At the ωB97X-D3(BJ) level, the gas-phase reaction Al(CH3CH(CH3)O)(CH3)2 + Si(OCH3)(OSiH3)3 → Al(OSi(OSiH3)3)(CH3CH(CH3)O)(CH3) + C2H6 (second reactant: a molecular model of a methoxy group; surface modeled: silica) shows a C-C distance (new bond in the second product) of 1.53 Å, a C-C Mayer bond order (new bond in the second product) of 1.09 and a Hirshfeld charge on the C at the reaction site in the second product of -0.12 e. At the ωB97X-D3(BJ) level, gaseous C2F⁻ (singlet, anion of: fluoroethynyl radical) shows a C-C distance of 1.236 Å, a C-F bond length of 1.336 Å and a C-C-F angle of 180 degrees.